crystal & space group & method & remark & result \\
\hline
(0001)-oriented In$_{2}$BaSe$_{2}$ surface & R$\bar{3}$m & r2SCAN+rVV10 & - & surface energy per unit area 0.3 J/m^2 \\
ScBiO$_{3}$ & Pna2$_{1}$ & hybrid DFT (HSE06) & - & E$_{form}$ -2.4 eV per atom \\
TlCsP$_{2}$S$_{6}$ & Imm2 & DFT (r2SCAN) & - & volume 29 Å³ per atom \\
PrSrIO$_{6}$ & P$\bar{3}$1c & r2SCAN0 & 4f levels left out & calculated minimum vertical gap between the valence and conduction bands 5.88 eV \\